Q: What does r²SCAN give for a neutral Si vacancy (site 2 of 3) in Y2Ir3AuSi4 (space group C222) (40-atom cell)?
A: The electronic density of states near the Fermi level (within about 0.4 eV) is 0.516 states/eV per atom.